Compound & Symmetry & Case & Method & Result \\
\hline
BiSbSe₃ & - & atomically thin sheet & GGA-PBEsol & ionization potential (IP) 5.57 eV \\
Y₂In₃AlN₆ & Pmm2 & at 4 GPa & PET-OMAD-S (machine-learned potential) & mean atomic volume 12.3 Å³ per atom \\